DFT results

When zinc-blende SrO (space group F-43m) is calculated with rigid-ion Morse (force field), the ΔE relative to the B1 phase is 288.6 meV per atom. We ran DFT (PBEsol) on scandium tantalum phosphide (ScTaP₂) (space group P6̄m2) (ordered, space group P6̄m2, 30% unlike pairs) and found that its cell volume per atom is 16.7 Å^3/atom. We ran PET-OMat-S (machine-learned potential) on HfRuN2 (space group P4/mmm) and found that its G_Hill is 122.5 GPa, its aggregate Young's modulus Y (VRH) is 318.1 GPa, its single-crystal elastic constant C11 is 416.0 GPa, its single-crystal elastic constant C12 is 243.3 GPa, its single-crystal elastic constant C13 is 117.6 GPa and its single-crystal elastic constant C33 is 573.9 GPa. We ran PET-OMat-S (machine-learned potential) on VMoSi4 (space group Cmmm) (remark: without LO-TO splitting) and found that its highest phonon wavenumber at q = 0 (without LO–TO splitting) is 409 cm^-1. We ran HSE06 hybrid DFT on lanthanum yttrium copper oxide (La₂YCu₃O₆) (space group C2/m) (same cell size and shape as YIn₂Cu₃O₆) and found that its calculated minimum vertical band gap is 3.727 eV. We ran SevenNet-0 (machine-learned potential) on manganese cobalt nickel phosphide (Mn₂CoNiP₂) (space group R3m) (at 6 gigapascals) and found that its cell volume per atom is 12.4 Å^3/atom. When La1 Li1 O9 Sn3 Sr1 (space group P3m1) is calculated with SevenNet-0 (machine-learned potential), the min. optical phonon freq. at Γ (imag. as negative) is -172.0 cm^-1. When B27 TiSi ((001)-plane biaxial strain: +3%) is calculated with rev-vdW-DF2, the D(E) averaged from about 0.2 eV below to about 0.2 eV above EF is 0.314 states/eV per atom. We ran PBE0 on Ag1 Al1 S1 Se1 (space group I2₁2₁2₁) and found that its calculated band gap is 3.27 eV. When potassium titanium sulfide (KTiS₂) (space group R3̄m) ((112̄0)-plane biaxial strain: +1.5%) is calculated with DFT (PBE), the c lattice constant is 22.22 Å, the volumetric mass density is 2.901 g/cm3, the mean nearest-neighbour (NN) spacing is 2.675 Å, the shortest bond length from S to its first coordination sphere is 2.521 Å, the longest S–neighbour distance in the first coordination sphere is 2.548 Å and the out-of-plane strain ε⊥ for the (112̄0) orientation is -0.742 %. When lanthanum yttrium aluminum oxide (La₂YAl₃O₉) (space group P3̄m1) is calculated with WC, the harmonic average of the effective mass of holes over crystal directions is 0.828 m_0. We ran DFT (PBE) on LaLiO2 (space group P3m1) and found that its cell volume per atom is 16.9 Å^3/atom.